| crystal | symmetry | case | method | remark | ionization energy [eV] |
|---|---|---|---|---|---|
| ZnSn3O4 | - | two-dimensional (2D) nanosheet | PBEsol | doubtful | 3.08 |
| Ba2NiF6 | - | slab model of the (0001) surface, ca. 9 Å thick, in the ordered crystal's own setting | PBEsol | - | 3.91 |
| monoclinic Bi3InSb2Te9 | Cm, monoclinic | two-dimensional (2D) nanosheet, 1L | r²SCAN+D3(BJ)+SOC | doubtful | 5.24 |
| Y2BiSbO8 | Cmmm | (010) surface, 10.8 Å film | LDA | - | 6.93 |
| triclinic CsGeTaS5 | P-1, triclinic | (010) surface, d_slab = 13.2 Å | r2SCAN | - | 5.28 |
| orthorhombic BaSrCdAs2 | Cmc21, orthorhombic | (100) surface, d_slab = 9.0 Å | TM | - | 3.65 |
| tetragonal magnesium sulfide (MgS) | P42/mnm, tetragonal | (100) surface, d_slab = 10.2 Å | TASK | - | 7.02 |
| monoclinic Hf3Zr2Se10 | C2/m, monoclinic | two-dimensional (2D) nanosheet, 2L | r²SCAN+D3(BJ)-ATM | - | 5.87 |